Simulation summary

HISS predicts that a neutral O-site vacancy (VO) (site 3 of 4) in monoclinic BaLaNiBiO6 (Cm) (simulation box of 30 atoms) (remark: doubtful: the cells may be in different spin or electronic states, so their differences needn't come from the stated change) has a net magnetic moment of the simulation cell (spin only) of 6 μ_B.

rVV10 gives a substitutional vanadium impurity at the Pt site in trigonal Zr2PtS6 (P-3m1) (sublattice concentration 1/4) a net magnetic moment of the simulation cell (spin only) of 1 μ_B and a largest single-site spin moment (m_max) of 1.121 μ_B.

AM05 gives a neutral N self-interstitial (N_i) in rhombohedral HfGe2Si3N8 (R-3m) (simulation box of 28 atoms) a net magnetic moment of the simulation cell (spin only) of 0.966 μ_B and a largest single-site spin moment (m_max) of 0.324 μ_B.

HISS predicts that a neutral Mn-site vacancy (VMn) (site 2 of 3) in trigonal Mn3Se4Te2 (P3m1) (simulation box of 36 atoms) (remark: doubtful: the k-mesh, or the interpolation on it, may be too coarse) has a net magnetic moment of the simulation cell (spin only) of 29.83 μ_B.

DFT-PBEsol gives a substitutional Si impurity at the Bi site (SiBi) in orthorhombic Mg2BiPO6 (Cmcm) (sublattice concentration 1/4) a net magnetic moment of the simulation cell (spin only) of 1 μ_B and a largest single-site spin moment (m_max) of 0.175 μ_B.

SOGGA11 predicts that a substitutional As impurity at the O site (AsO) (4-fold site) in orthorhombic Ca2SnO4 (Pbam) (sublattice concentration 1/16) has a net magnetic moment of the simulation cell (spin only) of 1 μ_B and a largest single-site spin moment (m_max) of 0.294 μ_B.

DFT (LDA) predicts that a neutral Rb self-interstitial (Rb_i) in rhombohedral Rb3PoH (R-3m) (simulation box of 35 atoms) (remark: doubtful) has a net magnetic moment of the simulation cell (spin only) of 0.250 μ_B and a largest single-site spin moment (m_max) of 0.065 μ_B.

PBEsol+D3 predicts that a substitutional C impurity at the O site (CO) (site 3 of 4) in monoclinic CaAl2O4 (P21/m) (dopant: C, 12.5%) has a net magnetic moment of the simulation cell (spin only) of 2 μ_B and a largest single-site spin moment (m_max) of 1.483 μ_B.

DFT-r2SCAN predicts that a neutral O interstitial (O_i) in 2H-VSe2 (P63/mmc) (simulation box of 24 atoms) (remark: doubtful: the moment doesn't fit the electron count, so bands are partly filled on this k-mesh) has a net magnetic moment of the simulation cell (spin only) of 9.831 μ_B and a largest single-site spin moment (m_max) of 1.250 μ_B.

DFT-r2SCAN gives neutral antisite Al on the P sublattice (AlP) (site 2 of 4) in rhombohedral ordered AlP0.5As0.5 (R3m) (simulation box of 48 atoms) (remark: doubtful: the moment doesn't fit the electron count, so bands are partly filled on this k-mesh) a net magnetic moment of the simulation cell (spin only) of 1.748 μ_B and a largest single-site spin moment (m_max) of 0.156 μ_B.

r²SCAN+D3(BJ) gives a substitutional Sb impurity at the Sn site (SbSn) (site 2 of 4) in trigonal Sn4PtS8Se2 (P3m1) (dopant: Sb, 8.33%) (remark: doubtful) a net magnetic moment of the simulation cell (spin only) of 0.125 μ_B and a largest single-site spin moment (m_max) of 0.021 μ_B.

r²SCAN+D3(BJ)-ATM predicts that V substituting for Mo (next to 3 S and 3 Se) in W2Mo2S5Se3 (Cm) (1 in 4) (remark: doubtful: the moment doesn't fit the electron count, so bands are partly filled on this k-mesh) has a net magnetic moment of the simulation cell (spin only) of 0.684 μ_B and a largest single-site spin moment (m_max) of 0.478 μ_B.

DFT-r2SCAN gives a substitutional Co impurity at the Ni site (CoNi) in tetragonal NiCu3 (I4/mmm) (sublattice concentration 1/8) (remark: doubtful) a net magnetic moment of the simulation cell (spin only) of 1.77 μ_B.

DFT-r2SCAN predicts that a substitutional Sr impurity at the Bi site (SrBi) (6-fold site) in β-BiNbO4 (sublattice concentration 1/4) has a net magnetic moment of the simulation cell (spin only) of 1 μ_B and a largest single-site spin moment (m_max) of 0.179 μ_B.

DFT-PBEsol gives a neutral P-site vacancy (VP) in orthorhombic Fr2GeP2 (Ibam) (simulation box of 30 atoms) a net magnetic moment of the simulation cell (spin only) of 1 μ_B and a largest single-site spin moment (m_max) of 0.124 μ_B.

PBEsol+SOC predicts that a substitutional Ni impurity at the Li site (NiLi) in rhombohedral Na2Li2SrP2 (R-3m) (sublattice concentration 1/14) has a net magnetic moment of the simulation cell (spin only) of 0.997 μ_B, a largest single-site spin moment (m_max) of 0.560 μ_B and a maximum absolute local orbital moment of 0.333 μ_B.

B3LYP predicts that a neutral Bi self-interstitial (Bi_i) in tetragonal CsMg4SbBi2 (P4/mmm) (simulation box of 32 atoms) has a net magnetic moment of the simulation cell (spin only) of 1 μ_B and a largest single-site spin moment (m_max) of 0.145 μ_B.

r²SCAN+D3(BJ) predicts that a neutral Ga-site vacancy (VGa) (next to 1 Ga, 2 S and 1 Se) in monoclinic In2Ga2SSe3 (Pm) (simulation box of 32 atoms) (remark: doubtful: the moment doesn't fit the electron count, so bands are partly filled on this k-mesh) has a net magnetic moment of the simulation cell (spin only) of 0.852 μ_B and a largest single-site spin moment (m_max) of 0.126 μ_B.

DFT-r2SCAN gives P substituting for O (5-fold site) in YVO3 (Pnma) (1 in 24) a net magnetic moment of the simulation cell (spin only) of 15 μ_B and a largest single-site spin moment (m_max) of 1.616 μ_B.

DFT-r2SCAN gives neutral antisite Mg on the In sublattice (MgIn) in cubic MgInCl3 (Pm-3m) (simulation box of 40 atoms) (remark: doubtful: the cell's symmetry or starting geometry may have kept it from a lower structure) a net magnetic moment of the simulation cell (spin only) of 1 μ_B and a largest single-site spin moment (m_max) of 0.693 μ_B.

DFT (LDA) predicts that neutral antisite Zr on the Sn sublattice (ZrSn) (site 1 of 4) in hexagonal ZrMn6AlSn5 (P-6m2) (simulation box of 39 atoms) (remark: doubtful) has a net magnetic moment of the simulation cell (spin only) of 34.02 μ_B.

PBEsol+D3(BJ) predicts that a neutral Ga-on-As antisite in Ga4NP2As (P-4m2) (32-atom cell) (remark: doubtful: the moment doesn't fit the electron count, so bands are partly filled on this k-mesh) has a net magnetic moment of the simulation cell (spin only) of 0.607 μ_B and a largest single-site spin moment (m_max) of 0.131 μ_B.

DFT-r2SCAN gives a neutral P interstitial in Ga4Al3P3As4 (R3m) (42-atom cell) (remark: doubtful) a net magnetic moment of the simulation cell (spin only) of 0.333 μ_B and a largest single-site spin moment (m_max) of 0.048 μ_B.

r²SCAN+D4 predicts that a neutral Cd-site vacancy (VCd) (next to 2 F and 4 O) in monoclinic Cd5B3O9F (Cm) (simulation box of 36 atoms) has a net magnetic moment of the simulation cell (spin only) of 2 μ_B and a largest single-site spin moment (m_max) of 0.235 μ_B.